First-principles data

Task: estimate the r2SCAN result for Ag2GaAlS4 (space group I-4).
Answer: κph,a (300 K, r2SCAN BTE) 1.04 W/m-K, κ_lat,b (300 K, BTE, r2SCAN) 1.04 W/m-K, lattice thermal conductivity along the c axis at room temperature (BTE, r2SCAN) 0.83 W/m-K, Λ50 at room temperature (phonon BTE, r2SCAN) 14.4 nm, isotropic average of the lattice thermal conductivity tensor at room temperature without isotopic disorder (phonon Boltzmann equation, r2SCAN meta-GGA) 0.97 W/m-K and 4-phonon to total scattering rate ratio for heat-carrying modes (phonon BTE, r2SCAN, 300 K) 32.0 %

In experiments on Li4SnSe4 (Pnma), the density is 3.791 g/cm³ (orthorhombic, single crystal, calculated from X-ray cell).
Q: What does r2SCAN+rVV10 give for Li4SnSe4 (space group Pnma)?
A: The calculated density is 3.78 g/cm^3, the E_compound − E_competing phases is -2 meV per atom and the E_coh per atom is 3.41 eV per atom.

Task: estimate the PBEsol+U, on the structure from r2SCAN+U, of the electrons alone, at long wavelengths result for Ca4MnO5 (space group C2/m).
Answer: refr. index 2.010 and optical birefringence 0.009

Experiment gives Bi2(SO4)3 (phase not stated) a formation enthalpy of -2544.3 kJ/mol (298 K).
Q: What does r2SCAN give for Bi2(SO4)3 (space group C2/c)?
A: The formation energy from the elements is -1.5 eV per atom.

Task: estimate the G0W0@r2SCAN, with spin-orbit coupling where it matters, at 300 K result for GeO (space group P212121).
Answer: G0W0 electron density-of-states effective mass 0.77 m_0

Task: estimate the r2SCAN+rVV10 result for Sc2TlC (space group P63/mmc).
Answer: bulk elastic modulus 93 GPa

As measured, NiSi (Pnma) has a linear thermal expansion coefficient of 12 10⁻⁶/K (approximate average for polycrystalline thin film).
Task: estimate the fully quasi-harmonic phonons in HSE06 (with r2SCAN's k-mesh correction) result for MnP-type NiSi (space group Pnma).
Answer: average linear thermal expansion coefficient at room temperature (HSE06, full QHA) 9.8 ×10⁻⁶ K⁻¹

Task: estimate the r2SCAN+rVV10 result for Ho10Tl3Bi3 (space group P-62m) (remark: 4f moments left out; the magnetic order is undecided).
Answer: net magnetic moment μ 0.1 Bohr magnetons per atom